First-principles data

Bi2Se2S (R3m) | rev-vdW-DF2 | me*: 0.16 mₑ
C5H9Br4Hg2NO2 (P1) | r2SCAN+rVV10 | me*: 0.85 mₑ
SnBr2 (Pnma), -3% uniaxial strain along [001] | rSCAN | me*: 0.54 mₑ
Li4OBr2 (I4/mmm), +1% (110) biaxial strain | AM05 | me*: 0.41 mₑ
Sc2Bi2Sb2Te9 (Cm), pressure: 4 GPa | r2SCAN+D3(BJ) | me*: 0.77 mₑ
C6H2Cl2O4 (P2_1/c) | r2SCAN | me*: 3.20 mₑ
Ag3NbS3Se (R3m) | r2SCAN | me*: 1.33 mₑ
InPF6 (R-3) | r2SCAN | me*: 0.71 mₑ